Simulation summary

Calculations on Li<sub>4</sub>ClF<sub>3</sub> (Pm-3m) with DFT-PBEsol (remark: doubtful: the cell and its end members may not have kept one structure) yield an energy of mixing ΔE<sub>mix</sub> (reference states: LiCl and LiF, both in space group Fm-3m) of 163.1 meV atom⁻¹.